Simulation summary

Crystal; Symmetry; Functional; Calculated bandgap energy [eV]
hexagonal Mg3PdAl3Ge2; P-62m, no. 189; HSE06; 0.00